Calculated properties

| crystal | case | method | remark | log₁₀ of the surface reaction rate constant k (s⁻¹) from the adsorbed state at 25 °C | log₁₀ of the surface reaction rate constant k (s⁻¹) from the adsorbed state at 250 °C | log₁₀ of the surface reaction rate constant k (s⁻¹) from the adsorbed state at 600 °C |
|---|---|---|---|---|---|---|
| a-Si<sub>3</sub>N<sub>4</sub> with 4.3 NH<sub>2</sub>/nm² and 4.3 NH/nm² | etch step (*N)2SiF2 + HF(g) → (*N)SiF3 + *NH (HF breaking the Si-N back bond; once the site has reacted with 1 HF), reacting Si: initial d(Si-F) = 1.59, 1.61 Å, d(Si-N) = 1.73, 1.75 Å, 1.73 Å bond broken, 1.16 nm² supercell | transition-state theory on HSE06-D3(BJ)//r²SCAN+rVV10 with a CCSD(T) cluster correction | r2SCAN+rVV10 missed its lab check on barriers; a proton is already shared or passed in the adsorbed state; its edge-sharing tetrahedra may be unusually reactive; one patch of a glass that a learned potential made; one site of one small amorphous model; the surface is metastable, as it has a lower form | -12.8 | -1.7 | 4.2 |
| SiO<sub>2</sub>(101) surface in the α-cristobalite phase with a silanol number of 4.9 OH/nm² (single silanols) | etch step (*O)3Si(SH) + H2O(g) → (*O)2Si(OH)(SH) + *OH (H2O breaking the Si-O back bond), 1.63 nm² supercell | transition-state theory on RPBE//r²SCAN+rVV10 | r2SCAN+rVV10 missed its lab check on barriers | -21.9 | -7.3 | 0.5 |